Calculated properties

When BaGe₇P₁₂ (R-3, #148) (at 600 K) is calculated with DFT-r2SCAN, the frequency at 50% cumulative lattice thermal conductivity is 54 cm^-1 and the frequency at 90% cumulative lattice thermal conductivity is 136 cm^-1.

We ran DFT-r2SCAN on ordered Sc₀.₁₂₅Ga₀.₈₇₅N (Cm, #8) and found that its u_rms(N) along a at 298 K is 0.065 angstrom, its rms displacement u_rms of N along [010] at T = 298 K is 0.065 angstrom and its rms displacement of N along c at 298 K is 0.065 angstrom.

When AgMgGaSe₃ (Cm, #8) is calculated with r2SCAN+rVV10, the 1D u_rms(Ag) at 0 K is 0.056 angstrom, the 1D u_rms(Mg) at 0 K is 0.062 angstrom, the 1D u_rms(Ga) at 0 K is 0.046 angstrom and the 1D u_rms(Se) at 0 K is 0.046 angstrom.

We ran PBEsol+U on GdTiO₃ (Pnma, #62) and found that its static dielectric constant is 21.

When BiB2O4F (P32) is calculated with DFT-r2SCAN, the rms displacement of Bi along c at 298 K is 0.074 angstrom, the 298 K rms displacement ⟨u_⊥c²⟩^(1/2) of bismuth atoms is 0.073 angstrom, the rms displacement of B along c at 298 K is 0.071 angstrom, the 298 K rms displacement ⟨u_⊥c²⟩^(1/2) of boron atoms is 0.072 angstrom, the rms displacement of O along c at 298 K is 0.081 angstrom and the 298 K rms displacement ⟨u_⊥c²⟩^(1/2) of oxygen atoms is 0.087 angstrom.

We ran DFT-r2SCAN on YMgCrS₄ (Imma, #74) and found that its vib. free energy (50 K) is 42 meV/atom, its vib. free energy (100 K) is 39 meV/atom, its vib. free energy (200 K) is 26 meV/atom, its vib. free energy (298 K) is 3 meV/atom, its vib. free energy (600 K) is -109 meV/atom and its vib. free energy (1000 K) is -316 meV/atom.

When AgGaTeSe (Cc, #9) (at 300 K) is calculated with r2SCAN+rVV10, the intragranular κ_lat along the a axis (grain size 100 nm) is 0.74 W m⁻¹ K⁻¹, the phonon thermal conductivity in the b direction inside one 100 nm grain is 0.72 W m⁻¹ K⁻¹ and the intragrain lattice thermal conductivity along c for a grain size of 100 nm is 0.74 W m⁻¹ K⁻¹.

When InCrSnF6 (P3m1) is calculated with r2SCAN+U+rVV10 and HSE06, the high-frequency dielectric constant is 3.27, the RI is 1.81, the birefringence is 0.082, the sub-bandgap reflectance is 0.083, the αe is 14.3 Å³ per formula unit and the highest LO frequency of the IR-active modes is 591 cm^-1.